PBE0@PBE gives an isolated sheet of GaS (gallium sulfide) (space group R-3m) (thickness 1 layer) an E_vac − E_CBM of 3.11 eV.